First-principles data

Al(dmap) adsorbed on Al/Ni-terminated NiAl(110) precovered with 3.2 Al(CH3) per nm², 0.94 nm² cell, dmap: 1-dimethylamino-2-propoxide; rev-vdW-DF2; d_Al–N of the adsorbed species 2.10 Å; maximum C–N bond distance in the adsorbate 1.50 Å